Computed values

monoclinic HfO2 (P21/c), Ta on Hf's site, charge 0, spin 1/2, about C1 symmetry, nucleus: O with 1 Ta at 2.01 Å and 2 Hf at 2.07 to 2.13 Å, 2.01 Å from the atom with the most spin by PBEsol on HSE06 geometries -> isotropic hyperfine interaction with the oxygen-17 nucleus 3.97 MHz, ¹⁷O dipolar hyperfine coupling T (A∥ = a_iso + 2T) -2.55 MHz, e²qQ/h for ¹⁷O -1.36 MHz, net unpaired spin inside the atomic Voronoi polyhedron 0.030 electrons
alpha-quartz SiO₂, (Zr_{Si} + V_{Si}) complex, charge -1, spin 1/2, about C1 symmetry, nucleus: O with 1 O at 1.32 Å and 1 Si at 1.71 Å, 1.32 Å from the atom with the most spin by PBEsol on HSE06 geometries -> isotropic hyperfine interaction with the oxygen-17 nucleus -12.0 MHz, ¹⁷O dipolar hyperfine coupling T (A∥ = a_iso + 2T) -55.2 MHz, e²qQ/h for ¹⁷O -12.7 MHz, net unpaired spin inside the atomic Voronoi polyhedron 0.316 electrons